First-principles data

With r2SCAN+rVV10, we obtain for the reaction [C4H9S]* + MoO2Cl2 → Cl* + [C4H9S]MoO2Cl at a full inhibitor layer of butanethiol (bound by BuSH + OH* → C4H9S* + H2O; 5.2 per nm²), less one molecule per cell, on a-InGaZnO₄ slab with 6.9 surface OH per nm² (supercell area of 1.16 nm²) (remark: an unconfirmed saddle; one patch of a glass that a learned potential made; the slab has a lower form) a length of the reacting Mo–S bond in the transition-state structure of 2.40 Å, a length of the reacting Cl–In bond in the transition-state structure of 2.77 Å, a length of the reacting Mo–Cl bond in the transition-state structure of 2.55 Å and a length of the reacting S–In bond in the transition-state structure of 2.84 Å.
With ωB97M-V//r2SCAN+rVV10, we obtain for SiMe3(NMe2) adsorbed on amorphous SiO2 with 4.1 OH per nm² (molecular adsorption, coverage 0.69 nm⁻²) (remark: the same calculation in r2SCAN+rVV10 missed its lab check; one small patch, and a learned potential made the glass; the surface is metastable, as it has a lower form) an adsorbate binding energy E_b (more negative = stronger binding) of -1.03 eV.